Calculated properties

Ni-Bi compound Ni₂Bi₃ in P3̄m1 by r2SCAN (remark: doubtful: it includes the strain energy of another functional's geometry) => formation enthalpy 0.20 eV/atom